Simulation summary

We ran DFT (PBEsol) on a nanosheet of ordered AlTe0.5Se0.5 (remark: doubtful) and found that its ionization energy is 5.34 eV.
We ran optB88-vdW on triclinic ordered MoSe1.5Te0.5 (P-1, No. 2) (P-1 ordered phase, 46% dissimilar pairs) and found that its density of states within about 0.4 eV of the Fermi energy is 0.318 states/eV per atom.